{"formula": "YSc2AlN4", "sg": "Cmmm, No. 65", "case": "+3.6% (010) biaxial strain", "xc": "DFT-r2SCAN", "longest center-to-vertex distance in the Sc coordination polyhedron [Å]": 2.332, "strain perpendicular to the (010) plane [%]": -2.979}
{"formula": "YScN2", "sg": "Pmmn, No. 59", "xc": "DFT-r2SCAN", "longest center-to-vertex distance in the Sc coordination polyhedron [Å]": 2.368}
{"formula": "Y3Sc2InN6", "sg": "C2/m", "case": "+3.6% uniaxial strain along [010]", "xc": "DFT-r2SCAN", "longest center-to-vertex distance in the Sc coordination polyhedron [Å]": 2.467, "mean lateral strain ε_lat [%]": -0.759}
{"formula": "ScGa2AlN4", "sg": "Amm2, No. 38", "xc": "DFT-r2SCAN", "longest center-to-vertex distance in the Sc coordination polyhedron [Å]": 2.070}
{"formula": "YSc2InN4", "sg": "Cmmm, No. 65", "case": "-0.5% (001) biaxial strain", "xc": "DFT-r2SCAN", "longest center-to-vertex distance in the Sc coordination polyhedron [Å]": 2.333, "strain perpendicular to the (001) plane [%]": 0.263}
{"formula": "Y2ZrScP2", "sg": "Immm, No. 71", "case": "+1.6% (001) biaxial strain", "xc": "DFT-r2SCAN", "longest center-to-vertex distance in the Sc coordination polyhedron [Å]": 2.896, "strain perpendicular to the (001) plane [%]": -1.025}
{"formula": "thortveitite (Sc2Si2O7)", "sg": "C2/m", "case": "at 3 GPa", "xc": "DFT-r2SCAN", "longest center-to-vertex distance in the Sc coordination polyhedron [Å]": 2.177, "volume change [%]": -1.702}
{"formula": "Sc2GaAlN4", "sg": "P2/m, No. 10", "case": "uniaxially strained by +1% along [100]", "xc": "DFT-r2SCAN", "longest center-to-vertex distance in the Sc coordination polyhedron [Å]": 2.255, "mean lateral strain ε_lat [%]": -0.231}
{"formula": "Sc2Se2Te", "sg": "Immm, No. 71", "xc": "DFT-r2SCAN", "longest center-to-vertex distance in the Sc coordination polyhedron [Å]": 2.913}
{"formula": "ScGe2 (scandium digermanide)", "sg": "Cmcm, No. 63", "case": "-1% (001) biaxial strain", "xc": "DFT-r2SCAN", "longest center-to-vertex distance in the Sc coordination polyhedron [Å]": 3.043, "strain perpendicular to the (001) plane [%]": 0.591}
{"formula": "Sc3InN4", "sg": "Pmmm, No. 47", "case": "+1.2% (010) biaxial strain", "xc": "DFT-r2SCAN", "longest center-to-vertex distance in the Sc coordination polyhedron [Å]": 2.309, "strain perpendicular to the (010) plane [%]": -0.823}
{"formula": "orthorhombic lanthanum scandium oxide", "sg": "Pnma, No. 62", "case": "+1.6% (001) biaxial strain", "xc": "DFT-r2SCAN", "longest center-to-vertex distance in the Sc coordination polyhedron [Å]": 2.137, "strain perpendicular to the (001) plane [%]": -1.303}
{"formula": "Sc5Nb2O12", "sg": "C2/m, No. 12", "case": "-0.5% (100) biaxial strain", "xc": "DFT-r2SCAN", "longest center-to-vertex distance in the Sc coordination polyhedron [Å]": 2.385, "strain perpendicular to the (100) plane [%]": 0.460}
{"formula": "ScGaN2", "sg": "Cm, No. 8", "case": "uniaxially strained by -2% along [010]", "xc": "DFT-HSE06", "longest center-to-vertex distance in the Sc coordination polyhedron [Å]": 2.179, "mean lateral strain ε_lat [%]": 0.757}
{"formula": "YSc3O8", "sg": "Cm, No. 8", "case": "+0.8% (010) biaxial strain", "xc": "DFT-r2SCAN", "longest center-to-vertex distance in the Sc coordination polyhedron [Å]": 2.307, "strain perpendicular to the (010) plane [%]": -0.845}
{"formula": "Sr4YSc7O16", "sg": "Pm, No. 6", "case": "at 2 gigapascals", "xc": "DFT-r2SCAN", "longest center-to-vertex distance in the Sc coordination polyhedron [Å]": 2.183, "volume change [%]": -1.294}